Simulation summary

Ag2Au3 (space group C2/m, no. 12) by PBEsol (remark: without LO-TO splitting) -> highest Γ-point phonon frequency 159 1/cm
Zr2CSb (space group P63/mmc, no. 194) by HSE06 (remark: without LO-TO splitting) -> highest Γ-point phonon frequency 550 1/cm